Computed values

At the DFT (r2SCAN) level, La2NiPdAs2 in P-6m2, hexagonal shows a formation energy of -1.26 eV per atom.

According to DFT (r2SCAN), CaYPtSi3 in Imm2 has a formation energy of -0.89 eV per atom.

According to DFT (r2SCAN), Hf2Co2PdAl5 in P4/mbm, tetragonal has a formation energy of -0.55 eV per atom.

At the r²SCAN+rVV10 level, TlReOBr4 in C2/m shows a formation energy of -0.85 eV per atom.

At the r²SCAN+rVV10 level, Cs2PtSe2 in Immm, orthorhombic shows a formation energy of -1.09 eV per atom.

According to DFT (r2SCAN), Lu5Sn3O in P6_3/mcm, hexagonal has a formation energy of -1.30 eV per atom.

According to DFT (r2SCAN), CaLa2Rh4Ga3 in P-4m2, tetragonal has a formation energy of -0.79 eV per atom.

At the r²SCAN+rVV10 level, C11H9N3O4 in P2_1/m, monoclinic shows a formation energy of -0.30 eV per atom.

At the r²SCAN+rVV10 level, Cs3LaPm2Te6 in C2/m, monoclinic shows a formation energy of -1.71 eV per atom.

At the r²SCAN+U level, CoFeAlO4 in P4_122, tetragonal shows a formation energy of -2.21 eV per atom.

According to DFT (r2SCAN), Hf2Fe3Si4 in Cmce, orthorhombic has a formation energy of -0.53 eV per atom.

According to DFT (r2SCAN), Sr2HgNpO6 in C2/m, monoclinic has a formation energy of -2.65 eV per atom.